* CuMoTi₂ (space group Fm3̄m): MVS DOS within ~0.2 eV of E_F 0.775 states/eV per atom, Fermi velocity averaged over the Fermi surface 3.675 10⁵ m/s
* N₂S₃O₂ (space group C2/c), at 2 GPa: RS-DDH calculated minimum direct energy gap 2.681 eV